Computed values

Al₄GaP₂As₃ in R3m, #160 by SevenNet-l3i5 (machine-learned potential) => elastic constant C44 30.00 GPa, Poisson's ratio (Hill average) 0.291, Vickers hardness (empirical estimate) 5.219 GPa, longitudinal speed of sound in a polycrystal 5.837 km/s, transverse speed of sound in a polycrystal 3.167 km/s, elastic Debye temperature 373.3 K
TaScMg in I4mm, #107, with the lattice vectors of MgScZr by MACE-MPA-0 (machine-learned potential) => elastic constant C44 46.15 GPa, Poisson's ratio (Hill average) 0.271, longitudinal speed of sound in a polycrystal 3.600 km/s, transverse speed of sound in a polycrystal 2.016 km/s, elastic Debye temperature 234.6 K
Al₄In₂N₅As in P3m1, #156 by PET-OMat-S (machine-learned potential) => elastic constant C44 33.34 GPa, Poisson's ratio (Hill average) 0.335, longitudinal speed of sound in a polycrystal 6.356 km/s, transverse speed of sound in a polycrystal 3.163 km/s, elastic Debye temperature 437.9 K
RbCuSe in P63/mmc by PET-MAD-S 1.6 (machine-learned potential) => elastic constant C44 17.57 GPa, Poisson's ratio (Hill average) 0.238, longitudinal speed of sound in a polycrystal 3.768 km/s, transverse speed of sound in a polycrystal 2.210 km/s, elastic Debye temperature 245.7 K
MgBa₂Se₂F₂ in P4̄m2, #115 by SevenNet-0+D3(BJ) (machine-learned potential) => elastic constant C44 28.60 GPa, Poisson's ratio (Hill average) 0.295, longitudinal speed of sound in a polycrystal 4.079 km/s, transverse speed of sound in a polycrystal 2.200 km/s, elastic Debye temperature 251.6 K
TlCuSe in P63/mmc by PET-MAD-S 1.6 (machine-learned potential) => elastic constant C44 14.82 GPa, Poisson's ratio (Hill average) 0.320, longitudinal speed of sound in a polycrystal 2.987 km/s, transverse speed of sound in a polycrystal 1.538 km/s, elastic Debye temperature 178.2 K
ordered AlAs₀.₄Sb₀.₆ in R3m, #160 by PET-MAD-S 1.6 (machine-learned potential) => elastic constant C44 29.10 GPa, Poisson's ratio (Hill average) 0.266, Vickers hardness (empirical estimate) 4.708 GPa, longitudinal speed of sound in a polycrystal 4.929 km/s, transverse speed of sound in a polycrystal 2.784 km/s, elastic Debye temperature 307.9 K
Lu₂SbO₂ in I4/mmm, #139 by MACE-MPA-0 (machine-learned potential) => elastic constant C44 22.61 GPa, Poisson's ratio (Hill average) 0.319, longitudinal speed of sound in a polycrystal 4.014 km/s, transverse speed of sound in a polycrystal 2.069 km/s, elastic Debye temperature 261.2 K
Pt4AuZn3 in I4/mmm by SevenNet-l3i5 (machine-learned potential) => elastic constant C44 49.17 GPa, Poisson's ratio (Hill average) 0.397, longitudinal speed of sound in a polycrystal 3.942 km/s, transverse speed of sound in a polycrystal 1.628 km/s, elastic Debye temperature 221.5 K
CdRh₆Ir in P4/mmm, #123, with the lattice vectors of IrRh₆Zn by r2SCAN => elastic constant C44 177.3 GPa, Poisson's ratio (Hill average) 0.292, longitudinal speed of sound in a polycrystal 6.071 km/s, transverse speed of sound in a polycrystal 3.291 km/s, elastic Debye temperature 456.4 K
Ni₂PtIrW₂ in P4mm, #99 by HSE06 => elastic constant C44 149.5 GPa, Poisson's ratio (Hill average) 0.318, longitudinal speed of sound in a polycrystal 4.951 km/s, transverse speed of sound in a polycrystal 2.556 km/s, elastic Debye temperature 357.0 K
Cs₂GeI₄ in I4/mmm, #139 by PET-OMAD-S (machine-learned potential) => elastic constant C44 2.30 GPa, Poisson's ratio (Hill average) 0.311
Zn₂MnSrBaAs₂O₂ in I4mm, #107 by MACE-MPA-0 (machine-learned potential) => elastic constant C44 32.07 GPa, Poisson's ratio (Hill average) 0.275, longitudinal speed of sound in a polycrystal 4.424 km/s, transverse speed of sound in a polycrystal 2.466 km/s, elastic Debye temperature 307.0 K
Sn₄PdSc₅ in P4/mmm, #123 by PET-OMAD-S (machine-learned potential) => elastic constant C44 36.24 GPa, Poisson's ratio (Hill average) 0.330, longitudinal speed of sound in a polycrystal 4.202 km/s, transverse speed of sound in a polycrystal 2.116 km/s, elastic Debye temperature 256.2 K
CoIr₂MgC in P4/mmm, #123 by SevenNet-l3i5 (machine-learned potential) => elastic constant C44 41.13 GPa, Poisson's ratio (Hill average) 0.390, longitudinal speed of sound in a polycrystal 4.819 km/s, transverse speed of sound in a polycrystal 2.047 km/s, elastic Debye temperature 294.8 K
HgPb₄SeTe₄ in I4/mmm, #139 by GFN1-xTB (tight binding) => elastic constant C44 14.68 GPa, Poisson's ratio (Hill average) 0.292, longitudinal speed of sound in a polycrystal 3.979 km/s, transverse speed of sound in a polycrystal 2.157 km/s, elastic Debye temperature 233.1 K
Ni₃PtFe₂ in R3̄m, #166 by MACE-MPA-0 (machine-learned potential) => elastic constant C44 60.65 GPa, Poisson's ratio (Hill average) 0.334, longitudinal speed of sound in a polycrystal 5.157 km/s, transverse speed of sound in a polycrystal 2.576 km/s, elastic Debye temperature 374.5 K
WMnBaO₆ in P312, #149 by r2SCAN => elastic constant C44 35.26 GPa, largest spin moment on one atom 2.838 μB, Poisson's ratio (Hill average) 0.318, longitudinal speed of sound in a polycrystal 5.165 km/s, transverse speed of sound in a polycrystal 2.666 km/s, elastic Debye temperature 364.7 K
BiPTe₃ in R3m, #160 by PET-OMAD-S+D3(BJ) (machine-learned potential) => elastic constant C44 42.64 GPa, Poisson's ratio (Hill average) 0.324
BeHg3S2Se2 in R3m by PBEsol => elastic constant C44 16.35 GPa, Poisson's ratio (Hill average) 0.367, longitudinal speed of sound in a polycrystal 3.373 km/s, transverse speed of sound in a polycrystal 1.548 km/s, elastic Debye temperature 179.8 K
AlIn₄AsSb₄ in R3m, #160 by PET-OMat-S (machine-learned potential) => elastic constant C44 17.19 GPa, Poisson's ratio (Hill average) 0.291, Vickers hardness (empirical estimate) 2.921 GPa, longitudinal speed of sound in a polycrystal 3.571 km/s, transverse speed of sound in a polycrystal 1.938 km/s, elastic Debye temperature 199.1 K
W₂Ti₂C₃ in R3m, #160 by MACE-MPA-0 (machine-learned potential) => elastic constant C44 43.61 GPa, Poisson's ratio (Hill average) 0.351, longitudinal speed of sound in a polycrystal 5.883 km/s, transverse speed of sound in a polycrystal 2.820 km/s, elastic Debye temperature 422.1 K
In4GaYN6 in P3 by GFN1-xTB (tight binding) => elastic constant C44 10.34 GPa, Poisson's ratio (Hill average) 0.352, longitudinal speed of sound in a polycrystal 3.324 km/s, transverse speed of sound in a polycrystal 1.588 km/s, elastic Debye temperature 224.6 K
Pb₄SSe₂Te in P4/mmm, #123 by PBEsol => elastic constant C44 15.43 GPa, Poisson's ratio (Hill average) 0.270, longitudinal speed of sound in a polycrystal 3.301 km/s, transverse speed of sound in a polycrystal 1.853 km/s, elastic Debye temperature 199.7 K
CdCu6In in P-6m2 by PET-OMat-S (machine-learned potential) => elastic constant C44 26.81 GPa, Poisson's ratio (Hill average) 0.442
Co₁₂Mo₂WTi in P6̄m2, #187 by PET-OMat-S (machine-learned potential) => elastic constant C44 105.9 GPa, Poisson's ratio (Hill average) 0.270, longitudinal speed of sound in a polycrystal 6.116 km/s, transverse speed of sound in a polycrystal 3.435 km/s, elastic Debye temperature 504.7 K
Al₂Ga₄PSb₅ in P3m1, #156 by vdW-DF2 => elastic constant C44 20.99 GPa, Poisson's ratio (Hill average) 0.231, Vickers hardness (empirical estimate) 3.822 GPa, longitudinal speed of sound in a polycrystal 4.068 km/s, transverse speed of sound in a polycrystal 2.406 km/s, elastic Debye temperature 253.2 K
Cu₂NbTi₃ in P4/mmm, #123 by PET-OMat-S (machine-learned potential) => elastic constant C44 48.41 GPa, Poisson's ratio (Hill average) 0.411
AgEuTeF in P4/nmm, #129 by PBEsol => elastic constant C44 28.24 GPa, largest spin moment on one atom 6.765 μB, Poisson's ratio (Hill average) 0.316, longitudinal speed of sound in a polycrystal 3.320 km/s, transverse speed of sound in a polycrystal 1.723 km/s, elastic Debye temperature 207.8 K
TiGeO4 in I-4 by MACE-MPA-0 (machine-learned potential) => elastic constant C44 6.89 GPa, Poisson's ratio (Hill average) 0.229, longitudinal speed of sound in a polycrystal 3.621 km/s, transverse speed of sound in a polycrystal 2.146 km/s, elastic Debye temperature 257.6 K
LaRuFeSi2 in I-4m2 by PET-OMat-S (machine-learned potential) => elastic constant C44 73.30 GPa, Poisson's ratio (Hill average) 0.245, longitudinal speed of sound in a polycrystal 5.497 km/s, transverse speed of sound in a polycrystal 3.195 km/s, elastic Debye temperature 409.2 K
PdNi₄FeSb in P4/mmm, #123 by MACE-MPA-0 (machine-learned potential) => elastic constant C44 80.91 GPa, highest zone-centre vibration of the computed cell 235.0 cm⁻¹, Poisson's ratio (Hill average) 0.317, longitudinal speed of sound in a polycrystal 5.087 km/s, transverse speed of sound in a polycrystal 2.634 km/s, elastic Debye temperature 363.7 K